## L12 Ni3Ge (Pm-3m), Pb substituting for Ge, 1 in 8
r²SCAN results
electronic DOS in a window of about ±0.4 eV centered on the Fermi energy: 0.674 states/eV per atom

## L12 TiAl<sub>3</sub>
r²SCAN results
electronic DOS in a window of about ±0.4 eV centered on the Fermi energy: 0.526 states/eV per atom

## fluorite-type PtSn2 (Fm-3m), Lu substituting for Pt, 1 in 8
rev-vdW-DF2 results
electronic DOS in a window of about ±0.4 eV centered on the Fermi energy: 0.398 states/eV per atom

## LaV<sub>2</sub>Si<sub>2</sub>C (P4/mmm)
r2SCAN+SOC results
electronic DOS in a window of about ±0.4 eV centered on the Fermi energy: 0.611 states/eV per atom

## LuB<sub>2</sub>C (Pbam), neutral Lu vacancy, cell size N<sub>atoms</sub> = 32
GGA-PBEsol results
electronic DOS in a window of about ±0.4 eV centered on the Fermi energy: 0.182 states/eV per atom

## Co2ZnSn4 (R-3m), neutral Zn-on-Sn antisite (9-fold site), 28-atom cell
r²SCAN results
electronic DOS in a window of about ±0.4 eV centered on the Fermi energy: 0.566 states/eV per atom

## ordered Hf<sub>2.5</sub>Zr<sub>0.5</sub>C<sub>2</sub>N (P3m1), Cl on the C site (site 1 of 4), 1 in every 16 substituted
r²SCAN results
electronic DOS in a window of about ±0.4 eV centered on the Fermi energy: 0.184 states/eV per atom

## Hf<sub>3</sub>Co<sub>4</sub>Ge<sub>2</sub>Si<sub>2</sub> (Immm)
HSE results
electronic DOS in a window of about ±0.4 eV centered on the Fermi energy: 0.359 states/eV per atom

## Ca2Pt4ZnSn3 (P-4m2)
r²SCAN results
electronic DOS in a window of about ±0.4 eV centered on the Fermi energy: 0.486 states/eV per atom

## NbO (Pm-3m)
HSE results
electronic DOS in a window of about ±0.4 eV centered on the Fermi energy: 0.258 states/eV per atom

## Cu<sub>4</sub>ZnSn (F-43m)
GGA-PBEsol results
electronic DOS in a window of about ±0.4 eV centered on the Fermi energy: 0.262 states/eV per atom

## LaIrO<sub>4</sub> (P2<sub>1</sub>/c), Ru on the Ir site, 1 in every 4 substituted
N12 results
electronic DOS in a window of about ±0.4 eV centered on the Fermi energy: 0.631 states/eV per atom
spin polarization near the Fermi level: 5.43 %
M<sub>tot</sub> per cell: 1.318 μ_B
largest single-site spin moment (m<sub>max</sub>): 1.210 μ_B

## Mg<sub>5</sub>LaY<sub>2</sub> (I4/mmm), neutral Y vacancy, cell size N<sub>atoms</sub> = 40
DFT-LDA results
remark: doubtful: the average over energy may be far from the value at the Fermi level itself, and can even change the other way
electronic DOS in a window of about ±0.4 eV centered on the Fermi energy: 0.842 states/eV per atom

## FeIr<sub>4</sub>ZnGa<sub>2</sub> (P4/mmm), neutral N in an interstitial position, cell size N<sub>atoms</sub> = 32
r2SCAN+rVV10 results
electronic DOS in a window of about ±0.4 eV centered on the Fermi energy: 0.247 states/eV per atom
spin polarization near the Fermi level: 13.27 %
M<sub>tot</sub> per cell: 16.46 μ_B
largest single-site spin moment (m<sub>max</sub>): 3.410 μ_B

## BaNb<sub>5</sub>O<sub>8</sub> (P4/m), neutral Ar in an interstitial position, cell size N<sub>atoms</sub> = 28
GGA-PBEsol results
electronic DOS in a window of about ±0.4 eV centered on the Fermi energy: 0.197 states/eV per atom

## SnGeSi (P-3m1), neutral Si on the Sn site, cell size N<sub>atoms</sub> = 24
GGA-PBEsol results
electronic DOS in a window of about ±0.4 eV centered on the Fermi energy: 0.229 states/eV per atom

## Pt<sub>3</sub>Sn<sub>2</sub> (Pnma)
DFT-LDA results
electronic DOS in a window of about ±0.4 eV centered on the Fermi energy: 0.392 states/eV per atom

## Sc4IrZn3 (P4/mmm)
HSE results
electronic DOS in a window of about ±0.4 eV centered on the Fermi energy: 0.464 states/eV per atom

## ZrTa<sub>2</sub>Ir<sub>2</sub>Ga<sub>2</sub> (R-3m), neutral Ir on the Ta site, cell size N<sub>atoms</sub> = 28
HSE results
electronic DOS in a window of about ±0.4 eV centered on the Fermi energy: 0.302 states/eV per atom

## ordered NbS<sub>0.5</sub>Se<sub>1.5</sub> (P-6m2)
rVV10 results
electronic DOS in a window of about ±0.4 eV centered on the Fermi energy: 0.753 states/eV per atom

## V<sub>2</sub>P (Pnma), Hf on the vanadium site (13-fold site), 1 in every 16 substituted
r2SCAN+SOC results
electronic DOS in a window of about ±0.4 eV centered on the Fermi energy: 0.719 states/eV per atom

## CrB-type NiB
AM05 results
electronic DOS in a window of about ±0.4 eV centered on the Fermi energy: 0.316 states/eV per atom

## CrCoP (Pnma)
GGA-PBEsol results
electronic DOS in a window of about ±0.4 eV centered on the Fermi energy: 1.028 states/eV per atom
spin polarization near the Fermi level: 21.00 %
largest single-site spin moment (m<sub>max</sub>): 1.133 μ_B

## La2AgZn4Ge3 (P-4m2), neutral Zn vacancy (site 1 of 3), 30-atom cell
GGA-PBEsol results
electronic DOS in a window of about ±0.4 eV centered on the Fermi energy: 0.338 states/eV per atom

## AuIn<sub>2</sub>Sn<sub>2</sub>Sb (R-3m), neutral In vacancy, cell size N<sub>atoms</sub> = 24
r²SCAN results
remark: doubtful
electronic DOS in a window of about ±0.4 eV centered on the Fermi energy: 0.457 states/eV per atom

## BaPd<sub>2</sub>Ge (P6<sub>3</sub>/mmc)
r2SCAN+SOC results
electronic DOS in a window of about ±0.4 eV centered on the Fermi energy: 0.539 states/eV per atom

## Ti<sub>3</sub>Ga<sub>5</sub> (Pmmm), Ta on the Ti site (next to 8 Ga and 4 Ti), 1 in every 12 substituted
GGA-PBEsol results
electronic DOS in a window of about ±0.4 eV centered on the Fermi energy: 0.485 states/eV per atom

## ScPdGa<sub>4</sub> (P2<sub>1</sub>/m), Ge on the Ga site (5-fold site), 1 in every 16 substituted
r²SCAN results
electronic DOS in a window of about ±0.4 eV centered on the Fermi energy: 0.291 states/eV per atom

## RuIr<sub>2</sub>NiAl<sub>4</sub> (P4mm), Cu on the Ir site (14-fold site), 1 in every 8 substituted
HSE03 results
electronic DOS in a window of about ±0.4 eV centered on the Fermi energy: 0.223 states/eV per atom

## NiAsS (Pca21)
HSE results
electronic DOS in a window of about ±0.4 eV centered on the Fermi energy: 0.425 states/eV per atom

## Ba<sub>2</sub>VS<sub>4</sub> (P2<sub>1</sub>/m), neutral S vacancy (site 1 of 3), cell size N<sub>atoms</sub> = 28
GGA-PBEsol results
electronic DOS in a window of about ±0.4 eV centered on the Fermi energy: 0.436 states/eV per atom
spin polarization near the Fermi level: 89.98 %
M<sub>tot</sub> per cell: 6 μ_B
largest single-site spin moment (m<sub>max</sub>): 1.716 μ_B

## InBi (P4/nmm)
r²SCAN results
remark: doubtful: it relaxed to a cell whose proportions differ from the given one's by over 8%
electronic DOS in a window of about ±0.4 eV centered on the Fermi energy: 0.313 states/eV per atom